[DFT (r2SCAN)] F_i near the SiO2/Si(001) interface in model 2, d = 1.3 Å into Si from interface 1, 2-fold Si coordination for q = +1, 1-fold for q = -1 (remark: one site in one model; a metastable level in HSE06; includes a wider rearrangement of the stack; the defect moves or rebonds away from this site; the same calculation in HSE06 missed its lab check): defect level (+1/0) above EV of silicon = 0.38 eV